Calculated properties

4H-silicon carbide, pair made of a substitutional nitrogen impurity at the carbon site and a substitutional beryllium impurity at the silicon site (NC–BeSi), 4H polytype, charge 0, spin 1/2, on the hexagonal site of C and the hexagonal site of Si, about Cs symmetry, nucleus: Be with 2 C at 1.81 to 1.82 Å and 1 N at 1.89 Å, part of the defect, 2.22 Å from the atom with the most spin by r²SCAN on HSE06 geometries (remark: the sign means little, as η is near 1) -> beryllium-9 nuclear quadrupole coupling constant (NQCC) 1.25 MHz